Simulation summary

GeSe2 (I-42d), titanium substitutional on germanium, 1/16 substitution
functional: PET-OMat-S (machine-learned potential)
substitution energy E_sub: -1.75 eV

HgSe2Te (C2/m), two-dimensional crystal, 1-layer
functional: HSE06+D3
electron affinity (EA): 3.64 eV

In2Mg3O8Sn (Cm), neutral oxygen vacancy (site 6 of 8), supercell of 28 atoms
functional: PBEsol
calculated largest energy gap near the Fermi level: 1.271 eV
calculated electronic gap between occupied and empty levels: 1.271 eV

MoNb2Ru (P4/mmm), neutral ruthenium-on-molybdenum antisite defect, supercell of 32 atoms
functional: HSE06
D(E) averaged from about 0.4 eV below to about 0.4 eV above EF: 0.370 states/eV per atom